{"formula": "Ga₂KF₆", "sg": "F-43m", "xc": "r²SCAN", "bulk modulus [GPa]": 83}
{"formula": "CuPt₂", "sg": "P6₃/mmc", "xc": "r²SCAN", "bulk modulus [GPa]": 234}
{"formula": "Ga₆GeAs₄Se₅", "sg": "C2", "xc": "r2SCAN+rVV10", "bulk modulus [GPa]": 44}
{"formula": "BeB₂O₄", "sg": "Pc", "xc": "r²SCAN", "bulk modulus [GPa]": 210}
{"formula": "HgZn2PdO4", "sg": "P2/m", "xc": "r²SCAN", "bulk modulus [GPa]": 37}
{"formula": "zircon thorium germanate", "expt.": "bulk modulus = 186 GPa (zircon)", "xc": "r²SCAN", "bulk modulus [GPa]": 169}
{"formula": "K3Na2AlGe2S8", "sg": "C2", "xc": "r²SCAN", "bulk modulus [GPa]": 17}
{"formula": "SnCs₃PTe₂", "sg": "P2₁/c", "xc": "r2SCAN+rVV10", "bulk modulus [GPa]": 12}